We ran r2SCAN meta-GGA on MgPd2Ag (space group P4/mmm) and found that its cell parameter a is 4.160 angstrom and its c is 3.655 angstrom.